DFT results

As substituting for Li (site 1 of 3) in Li7TaO6 (R3) (1 in 14) was studied in DFT (PBEsol), where its substitution energy equals 5.5 eV. orthorhombic YSO(110) surface (Cmce, No. 64) (5.1-Å-thick slab) was studied in HISS+SOC, where its calculated band gap equals 3.9 eV. Within DFT (PBEsol), a neutral As vacancy defect in tetragonal B₂AsP (P-4m2, No. 115) (simulation box of 32 atoms) (remark: doubtful: the moment doesn't fit the electron count, so bands are partly filled on this k-mesh) is found to have a net spin moment of the cell of 0.876 μB and a largest spin moment on one atom of 0.034 μB. Within SCAN+rVV10, hexagonal RuY₈ (P-62m, No. 189) is found to have a density of states within about 0.4 eV of the Fermi level of 1.244 states/eV per atom. As substituting for S (next to 3 Cu and 1 Ge) in Cu2GeS3 (Imm2) (1 in 15) was studied in DFT (LDA) (remark: doubtful: it includes the strain energy of another functional's geometry), where its substitution energy equals 1.6 eV. Vanadium-site Ti (site 1 of 2) in trigonal V₂NbTa₂N₅ (P3m1, No. 156) (1 in every 8 substituted) was studied in hybrid DFT (HSE06) (remark: doubtful: it includes the strain energy of another functional's geometry), where its substitution energy equals -0.7 eV. Within hybrid DFT (HSE06), tetragonal Cu₄Pt₅W(110) surface (P4/mmm, No. 123) (3.9-Å-thick slab) is found to have a work function of 5.1 eV. Rb-site Cs in tetragonal MgNaRb₂F₆ (I4/mmm, No. 139) (1 in every 6 substituted) was studied in DFT (LDA) (remark: doubtful: it includes the strain energy of another functional's geometry), where its substitution energy equals -0.1 eV. tetragonal MoTa₃(100) surface (I4/mmm, No. 139) (6.9-Å-thick slab) was studied in DFT (LDA) (remark: doubtful: it includes the strain energy of another functional's geometry), where its surface energy equals 3.1 J/m². Within SOGGA, O-site F (site 6 of 12) in γ-MoCuO₄ (P-1, No. 2) (1 in every 24 substituted) (remark: doubtful: it includes the strain energy of another functional's geometry) is found to have a substitution energy of -1.1 eV. An ultrathin sheet of rhombohedral BiSbSeTe₂ (R3m, No. 160) (1-layer slab) was studied in PBEsol+D3(BJ) (remark: doubtful), where its ionization potential equals 5.8 eV. Within hybrid DFT (HSE06), As substituting for P (3-fold site) in Mg3Cu2Zn2P4 (P-3m1) (1 in 12) is found to have a density of states within about 0.4 eV of the Fermi level of 0.018 states/eV per atom.